DFT results

With LDA, we obtain for trigonal Ag1 Cl6 Cs2 Rh1 [P-3m1] a computed band gap E_g of 1.3 eV.
With PBEsol, we obtain for Cd6SSe2Te3 [P3m1] a bulk modulus B of 46 GPa.
Calculations on cubic O8 Ti1 Zn6 [Fm-3m] (ε = +1.5% along [111], all other strain components zero) with PET-OMat-S (machine-learned potential) yield an elastic strain energy of 1.686 meV/atom and a uniaxial stress σ (positive in tension) of 3.303 GPa.
Calculations on rhombohedral Al9 La1 Sr2 [R-3m] with PET-OMat-S (machine-learned potential) yield a formation energy per atom of -0.3 eV/atom.